DFT results

compound	system	theory	remark	desorption energy of the etch product [eV]
CoCl₂ (10-14)	reaction Co(DME)* + 2 Cl* → Co vacancy + CoCl2(DME)(g) (DME = 1,2-dimethoxyethane) at a top Co atom (originally bonded to 5 Cl), periodic surface cell, 1.49 nm² in area	r2SCAN+rVV10	not checked against measurements	2.41